ZrHfO4 in P21 by DFT-r2SCAN → formation energy from the elements -3.87 eV atom⁻¹